Crystal	Space group	System	Method	Remark	Electron affinity χ [eV]	measured
HgZn2S2Te(100) slab	No. 44	4.0 Å thick	HSE06 hybrid DFT	-	3.26	-
PbCdSe2(10-10) slab	No. 186	11.0 Å thick	rSCAN	-	3.93	-
Li4SSe	P4/mmm	(101) surface, 13.4 Å film	DFT-LDA	-	1.65	-
MnCoO4	No. 12	2D sheet, 1-layer	r²SCAN+D3(BJ)	-	7.72	-
HfMo2O8	P-3m1	sheet, 2 layers	rev-vdW-DF2	-	5.70	-
CdS (cadmium sulfide)	No. 136	(100) facet, 10.6 Å thick	DFT-LDA	-	4.83	CdS (P63mc): electron affinity = 4.5 eV (n-type)
Ni5O8	C2/m	(100) surface, 4.5 Å film	DFT (PBEsol)	not the ground state	5.37	-
In2Ga2P3As(11-20) slab	No. 156	8.0 Å thick	r2SCAN meta-GGA	-	3.68	-